crystal; symmetry; system; method; result
tetragonal Ba₂PdZn₃Ga₄; P-4m2, No. 115; neutral V_Ba, 30-atom supercell, referenced to the pure elements; GGA-PBEsol; ΔEf 3.25 eV
monoclinic K₃NaCu₄S₄; C2/m, No. 12; -; r²SCAN; electron effective mass 0.19 m_e